Simulation summary

## Ba$_{3}$ZnON$_{2}$ (P4/mmm, tetragonal), conduction-band electrons
r2SCAN + SOC results
remark: The undoped crystal's own electrons and holes change the coefficient by 10 μV/K or more up to 10¹⁸ per cm³ at 600 K and up to 10¹⁹ at 900 K, and the second set's often at heavier doping and lower temperature too. Those values hang on the gap, and on giving electrons and holes the same relaxation time. r2SCAN usually makes a gap too narrow. HSE06 gives these bands a gap of 1.21 eV
highest power factor over relaxation time (with a coefficient of at least 100 microvolt per K, 600 K): 24 ×10¹⁰ W/(m K² s)

## silver gold phosphide AgAuP$_{3}$ (C2/m, monoclinic), calculated at 300 K
r²SCAN results
lattice thermal conductivity: 2.7 W/(m K)
isotopically pure lattice thermal conductivity: 2.7 W/(m K)
lattice thermal conductivity in 100 nm grains: 2.2 W/(m K)
lattice thermal diffusivity: 1.4 mm²/s
isochoric heat capacity: 1.87 MJ/(m³ K)
heat capacity weighted anharmonic linewidth percent of frequency: 3.7